First-principles data

Task: estimate the r2SCAN with semicore states result for an O atom (bonded to 2 In and 1 Ga at 1.83 to 2.10 Å) in amorphous In-Ga-Zn oxide (In:Ga:Zn = 5:1:6) (defect-free, quenched sample 5) (remark: such values missed their lab check; a learned potential made the glass).
Answer: ¹⁷O NMR quadrupolar coupling parameter C_Q 4.53 MHz